Simulation summary

stumpflite (PtSb), slab: large by DFT-r2SCAN => adsorption energy of H by r2SCAN -0.06 eV
Sc₄IrGa₁₂ (space group #229) by DFT-r2SCAN => shear modulus 56 GPa, Young's modulus 141 GPa